Computed values

Calculations on IrVO3 [Pm] with r2SCAN+U yield a D_calc of 9.09 g/cc, a ΔE vs. competing phases of 71 meV per atom and a Fermi-level density of states of 0.27 per eV per atom.
Calculations on Ge₂NbO₆ [Cmcm] with r²SCAN yield a D_calc of 6.08 g/cc, a ΔE vs. competing phases of 62 meV per atom and a cohesive energy of the solid of 5.59 eV per atom.
Calculations on ZrC₂N₄ [Pca2₁] with r2SCAN+rVV10 yield a D_calc of 4.28 g/cc, a ΔE vs. competing phases of 48 meV per atom and a cohesive energy of the solid of 6.43 eV per atom.
Calculations on RbK₂LiGe₂Si₂ [Pnma] with r²SCAN yield a D_calc of 2.60 g/cc, a ΔE vs. competing phases of 3 meV per atom and a cohesive energy of the solid of 2.89 eV per atom.